Computed values

SiBr3OH + H2O → SiBr2(OH)2 + HBr (gas-phase protonolysis)
functional: transition-state theory with Eckart tunneling on CCSD(T)//ωB97X-D3(BJ)
remark: the same calculation in ωB97M-V missed its lab check on rates; part of the path wasn't followed, so the barrier may be higher; its basis overbinds saddles with such heavy atoms, so the barrier is probably too low
log10(k∞/cm³ molecule⁻¹ s⁻¹) at 100 °C: -23.5
log10(k∞/cm³ molecule⁻¹ s⁻¹) at 200 °C: -21.6
log10(k∞/cm³ molecule⁻¹ s⁻¹) at 300 °C: -20.3
log10(k∞/cm³ molecule⁻¹ s⁻¹) at 400 °C: -19.3

the gas-phase protolysis NbHF4 + H2 → NbH2F3 + HF
functional: ωB97X-D3(BJ)
entropy of activation at 298 K and 1 bar (singlet pathway, from separated reactants): -115.1 J/(mol K)
ZPE correction to the singlet barrier height measured from the isolated reactants: 10.7 kJ mol⁻¹